DFT results

At the r2SCAN, from the Fermi surface level, β-MgPd3 shows an average plasma frequency of 5.98 eV.

According to r2SCAN+rVV10, from the optical spectrum, rhombohedral Bi9Te (R3m, no. 160) has a Drude plasma energy ħω_p of 4.60 eV.